Calculated properties

formula & symmetry & method & result \\
\hline
Tl$_2$SrSiO$_4$ & No. 31 & r²SCAN+rVV10 & electron band mass 0.51 m_e \\
ReIr$_2$ & No. 63 & r2SCAN meta-GGA & ε$_2$ at 3 eV excluding the intraband (Drude) term 33; ε$_2$ at 5 eV excluding the intraband (Drude) term 14 \\